With harmonic transition-state theory on rev-vdW-DF2, we obtain for H₂O* → OH* + H* on EtCp-precovered Ru(0001) (1.9 EtCp/nm²) (lateral cell area: 1.59 nm²) (remark: this method missed its lab check on clean surfaces' barriers; any barrier to entering the layer is left out) a base-10 logarithm of the reaction probability per incident gas molecule at 300 °C, if not blocked by the layer of -2.7.

Calculations on EtOH adsorbed on hydroxylated wurtzite ZnO(10-10), with 3.0 terminal OH, 3.0 bridging OH and 3.0 H2O per nm² (not dissociated, surface concentration 0.75E14 cm-2) with rev-vdW-DF2//r²SCAN+rVV10 (remark: not checked against measurements) yield a binding energy to the surface (negative if bound) of -0.71 eV.

Calculations on the reaction O-H* + Ru(EtCp)2 → O-Ru(EtCp)* + EtCpH (Ru(EtCp)2 = bis(ethylcyclopentadienyl)ruthenium) at a full inhibitor layer of acetic acid (bound by AcOH + OH* → C2H3O2* + H2O; 0.7 per nm²) on SiOCH model surface of methylated a-SiO₂ (2.8 Si-CH₃/nm², 1.4 OH/nm²) (cell footprint 1.45 nm², gas pressure set to 10 Pa) with transition-state theory on optB88-vdW//r²SCAN+rVV10 (remark: not checked against measurements; one patch of a glass that a learned potential made; the slab may have a lower form; with estimated vibrations) yield a log10(r_net / s⁻¹) per site at 150 °C, competing reactions neglected of -20.5, a log10(r_net / s⁻¹) per site at 250 °C, competing reactions neglected of -15.8 and a log10(r_net / s⁻¹) per site at 350 °C, competing reactions neglected of -12.6.

With rev-vdW-DF2, we obtain for Al(C₂H₅)F* → AlF* + C₂H₅* on Al/Ir-terminated IrAl(110) (remark: this method missed its lab check) an activation energy from the adsorbed reactant of 0.78 eV.

Calculations on CH₂ on Cu(111) with r²SCAN+rVV10//rev-vdW-DF2 (remark: the same calculation in rev-vdW-DF2 missed its lab check) yield a formation energy relative to CH₄(g) and H₂(g) of 1.72 eV.

With LAK on r²SCAN geometries, we obtain for an O vacancy (charge +1; the missing O was bonded to 1 Ga and 3 Zn; nearest metals Ga at 1.8 Å, Zn at 2.1 Å, Zn at 2.9 Å, Zn at 3.1 Å and Ga at 3.3 Å) in non-crystalline InGaZnO₄ formed by cooling at 3 kelvin per picosecond (remark: not checked against measurements; a learned potential made the glass; it may ionize in a larger cell; this form is never the stable one in HSE06) a standard deviation of the full EPR spectrum due to In, Ga and H hyperfine splittings of 93.4 mT, a residual In, Ga and H hyperfine-induced ESR width without the dominant nucleus (SD of the full spectrum about its centre) of 7.3 mT and a spin PR (fraction of the ~170-atom supercell) of 0.032.

With DFT (PBEsol), we obtain for Gd/Ta co-substituted Pca2₁ ZrO₂ (Gd on 6.25% of cation sites, Ta on 6.25% of cation sites) (unstressed, disorder represented by a single Zr₂₈Gd₂Ta₂O₆₄ quasirandom cell) a tr(ε^S)/3 (static, relative) of 27.0, an ε_11^S (static, a = long axis) of 23.1, a static dielectric constant along b at fixed strain of 29.9 and a static dielectric constant along the polar c axis at fixed strain of 28.0.

Calculations on an O atom (bonded to 1 In, 1 Ga and 1 Zn; 3.83 Å from the defect) at an O vacancy holding one H (charge -1; as H on metal; the missing O was bonded to 3 In and 1 Zn; nearest metals Zn at 1.7 Å, In at 2.1 Å, In at 2.4 Å, In at 2.5 Å and In at 3.5 Å) in amorphous In-Ga-Zn-O (In:Ga:Zn = 3:1:2) with HSE06 on r²SCAN geometries (remark: such values missed their lab check; a learned potential made the glass; it may ionize in a larger cell; metals trap two of the electrons, and in HSE06 such forms are almost never as stable as charge +1; the sign means little, as η is near 1) yield a ¹⁷O C_Q of 5.17 MHz.